Calculated properties

r2SCAN+rVV10 predicts that Bi2O2Se [I4/mmm] has a crystal density of 9.58 g cm⁻³, an E_hull (compound itself excluded from the hull) of -70 meV atom⁻¹ and a cohesion energy of 3.81 eV/atom.

r2SCAN+rVV10 predicts that Ge(OH)Cl [C2/m, no. 12] has a crystal density of 3.38 g cm⁻³, an E_hull (compound itself excluded from the hull) of 96 meV atom⁻¹ and a cohesion energy of 3.67 eV/atom.

r2SCAN gives Y2Pt8B [Amm2, no. 38] a crystal density of 15.40 g cm⁻³, an E_hull (compound itself excluded from the hull) of 32 meV atom⁻¹, a cohesion energy of 6.30 eV/atom and a D(EF) of 0.40 per eV per atom.

r2SCAN+rVV10 gives SrBiSe2F [P4/nmm, no. 129] a crystal density of 6.32 g cm⁻³, an E_hull (compound itself excluded from the hull) of 7 meV atom⁻¹ and a cohesion energy of 4.13 eV/atom.